Computed values

We ran RPBE-D3//r2SCAN+rVV10 on GaMe3 adsorbed on bare Cu2O(111) (coverage 0.81 per nm², intact) (remark: not checked against measurements; partly dissociated, with a bond stretched by over 18%; at best metastable, as a reacted form is lower in r2SCAN+rVV10) and found that its adsorption energy (negative if bound) is -1.78 eV.
We ran PBEsol ΔSCF on r2SCAN geometries on the antimony–zinc complex (SbSi–ZnSi) in Si (charge -1, atom: Zn with 3 Si at 2.32 Å and 1 Sb at 2.57 Å, part of the defect) (remark: such values missed their lab check, which had only other elements; one k-point can split like atoms by about 0.3 eV) and found that its ΔE<sub>B</sub>(Zn 2p) relative to Zn_Si (q = -2) is 0.50 eV.